Calculated properties

With HSE12, we obtain for the SnZrMg(001) surface [No. 129] (7.8 Å thin film) an electron work function of 4.29 eV.